DFT results

formula, space group, case, functional, result
Ca₂H(BH₄)₃, Cm, -, DFT (r2SCAN), mass per unit volume 1.27 g cm⁻³; E_hull (compound itself excluded from the hull) 28 meV atom⁻¹; cohesion energy 3.35 eV per atom
Si₃H₈O(OH)₂, P1, -, r²SCAN+D4, mass per unit volume 1.31 g cm⁻³; E_hull (compound itself excluded from the hull) 145 meV atom⁻¹
Rb₂Mn₃Te₄, Ibam, transition: Néel, r²SCAN+rVV10 fit to orders, θ_CW (fit to energies of magnetic configurations) -1248 K; spin-wave bandwidth from exchange constants fitted to magnetic orderings 95 meV; magnon velocity from energy mapping 18.5 km s⁻¹
HoCrWO6, Pna21, -, r²SCAN+U, bulk modulus K 187 GPa
YCuSi, P6₃/mmc, -, DFT (r2SCAN), formation enthalpy -0.74 eV per atom
Rb2Eu2Po2O, I4/mmm, -, r²SCAN+rVV10, atomic volume 33.8 Å3/atom
LiFe₂O₂(BO₃), P2/m, -, r²SCAN+U, mass per unit volume 4.12 g cm⁻³; E_hull (compound itself excluded from the hull) 41 meV atom⁻¹
MnPTe₃, R-3, -, r²SCAN+rVV10, mass per unit volume 5.37 g cm⁻³; E_hull (compound itself excluded from the hull) 79 meV atom⁻¹; cohesion energy 3.10 eV per atom